Simulation summary

Formula & Symmetry & Case & Theory & Remark & Electron band mass [m_e] & experiment \\
\hline
ZrTiS3Se & P3m1 & - & r²SCAN+rVV10 & doubtful: the gap is so narrow that the bands may be inverted & 0.69 & - \\
monoclinic Ge$_{2}$STe & #8 & biaxially strained by +1% in the (001) plane & GLLB-SC & - & 0.25 & - \\
SnPtSe4 & - & sheet, on the lattice of SnPtS4 & SCAN & doubtful & 0.78 & - \\
rhombohedral Ge$_{5}$N$_{8}$Si & #166 & - & rSCAN & - & 0.39 & - \\
tetragonal Cl$_{3}$Cs$_{2}$Ge$_{2}$I$_{3}$ & #115 & - & DFT (PBE) & - & 0.12 & - \\
orthorhombic CrO$_{4}$Ta & #31 & - & DFT (r2SCAN) & doubtful & 2.07 & - \\
tetragonal Ca$_{2}$O$_{6}$TiZr & #87 & keeping the Sr$_{2}$ZrTiO$_{6}$ lattice & DFT (PBEsol) & doubtful & 0.91 & - \\
orthorhombic Hg$_{2}$SeTe$_{6}$Zn$_{5}$ & #44 & - & DFT (PBE) & doubtful: the gap is so narrow that the bands may be inverted & 0.04 & - \\
monoclinic S$_{5}$SeSn$_{3}$ & #8 & shear strain of +2.25% between the [100] and [010] directions & PBE+D3(BJ) & - & 0.37 & - \\
rhombohedral Al$_{4}$AsP$_{3}$ & #160 & - & r²SCAN+D3(BJ) & - & 0.32 & - \\
trigonal Al$_{4}$GaInN$_{6}$ & #156 & biaxially strained by +0.75% in the (0001) plane & DFT (PBE) & - & 0.29 & - \\
tetragonal HfO$_{6}$Pb$_{2}$Sn & #123 & under 20 GPa & DFT (PBEsol) & doubtful & 0.25 & - \\
trigonal Ge$_{2}$SbScTe$_{5}$ & #156 & - & DFT (LDA) & doubtful: the gap is so narrow that the bands may be inverted & 0.43 & - \\
BaTiO3 & C2221 & - & DFT (PBEsol) & - & 0.69 & BaTiO3 (P4mm): electron mass = 6.5 m_e \\
orthorhombic Al$_{2}$As$_{2}$Ga$_{2}$PSb & #39 & - & DFT (PBEsol) & - & 0.14 & - \\
monoclinic GeP$_{8}$Si$_{5}$ & #9 & - & DFT (r2SCAN) & - & 0.44 & - \\
tetragonal AlI$_{4}$Li & #109 & - & PBE+D3(BJ) & - & 0.41 & - \\
trigonal Nb$_{2}$O$_{6}$Sn & #164 & under 6 GPa & DFT (r2SCAN) & doubtful & 1.68 & - \\
rhombohedral KO$_{3}$Sb & #148 & - & DFT (r2SCAN) & - & 0.45 & - \\
cubic CdO$_{8}$Sc$_{4}$Zn & #216 & - & DFT (PBEsol) & - & 0.38 & - \\
monoclinic InO$_{7}$ScSi$_{2}$ & #12 & - & AM05 & - & 0.50 & - \\
monoclinic InO$_{6}$Sc$_{3}$ & #8 & +3.6% (010) biaxial strain, out-of-plane dimension fixed & DFT (PBEsol) & - & 0.55 & - \\
tetragonal Ca$_{2}$F$_{6}$Sr & #139 & biaxially strained by +2% in the (001) plane & r²SCAN+D3(BJ) & - & 0.58 & - \\
rhombohedral AsPPbSi & #160 & - & PBE+D3(BJ) & - & 0.32 & - \\